1. CuIn2PSe2 (I-4m2), temperature: 300: Boltzmann equation in PBEsol (remark: without scattering by electrons) mean lattice thermal conductivity at 300 K by the Boltzmann equation in PBEsol 10.73 W/(m K), lattice thermal conductivity in its worst direction at 300 K by the Boltzmann equation in PBEsol 9.10 W/(m K), ratio of the best direction's lattice thermal conductivity to the worst's at 300 K by the Boltzmann equation in PBEsol 1.27
2. CuHg2AlS4 (I-4), temperature: 300: Boltzmann equation in PBEsol mean lattice thermal conductivity at 300 K by the Boltzmann equation in PBEsol 1.25 W/(m K), lattice thermal conductivity in its worst direction at 300 K by the Boltzmann equation in PBEsol 1.16 W/(m K), ratio of the best direction's lattice thermal conductivity to the worst's at 300 K by the Boltzmann equation in PBEsol 1.12, mean width of the phonons, as a share of their frequency, at 300 K by the Boltzmann equation in PBEsol 3.45 %, share of the lattice thermal conductivity that is tunnelling between modes at 300 K by the Boltzmann equation in PBEsol 7.34 %
3. OsSbSe (P2_1/c), temperature: 300: Boltzmann equation in PBEsol mean lattice thermal conductivity at 300 K by the Boltzmann equation in PBEsol 22.38 W/(m K), lattice thermal conductivity in its worst direction at 300 K by the Boltzmann equation in PBEsol 20.68 W/(m K), ratio of the best direction's lattice thermal conductivity to the worst's at 300 K by the Boltzmann equation in PBEsol 1.21, mean width of the phonons, as a share of their frequency, at 300 K by the Boltzmann equation in PBEsol 0.25 %, share of the lattice thermal conductivity that is tunnelling between modes at 300 K by the Boltzmann equation in PBEsol 0.44 %
4. Cu2HgSnTeS3 (Cm), temperature: 300: Boltzmann equation in PBEsol (remark: without scattering by electrons) mean lattice thermal conductivity at 300 K by the Boltzmann equation in PBEsol 2.06 W/(m K), lattice thermal conductivity in its worst direction at 300 K by the Boltzmann equation in PBEsol 1.66 W/(m K), ratio of the best direction's lattice thermal conductivity to the worst's at 300 K by the Boltzmann equation in PBEsol 1.37